Compound; Case; Method; Remark; Ground-state intrinsic atomic orbital charge q_IAO of Si [e]
SiO₂ on (111) silicon; "Si atom (bonded to 3 Si at 2.33 to 2.34 Å; 0.0 Å from the defect's centre; 0.8 Å into the Si from the interface) at a Si dangling bond (backed by three Si, a centre of the Pb family) (charge 0; spin moment 1 μB; 0.8 Å into the Si from the interface) in a stack"; hybrid DFT (HSE06); one small model of the interface; -0.01